Calculated properties

With DFT-PBEsol, we obtain for Li4MoH4 [I4/m, #87] an electronic density of states near the Fermi level (within about 0.2 eV) of 0.266 states/eV per atom.